We ran PBE+D3(BJ) on AgAsO2 [P4mm] (on the lattice of AgSbO2) and found that its average vF is 2.349 10⁵ m/s.
We ran GGA-PBEsol on Bi2FeAlO6 [P4/mmm] (at 3 GPa) (remark: doubtful) and found that its net magnetic moment μ is 0.23 μ_B/atom.
When a sheet of SnO (-1% biaxial strain in its plane) is calculated with SevenNet-l3i5 (machine-learned potential) (remark: without LO-TO splitting), the highest Γ-point phonon frequency is 413 cm^-1.
When RuCoSn2 [P6/mmm] is calculated with DFT-LDA, the density of states within about 0.4 eV of the Fermi energy is 1.044 states/eV per atom, the spin polarisation near the Fermi level is -2.34 % and the largest on-site spin moment is 0.135 μB.